{"formula": "TiHfY₄Ca₂P₈", "sg": "No. 12", "xc": "r²SCAN", "average distance from Hf to its 6 nearest neighbors [Å]": 2.687, "average distance from Ti to its 6 nearest neighbors [Å]": 2.649}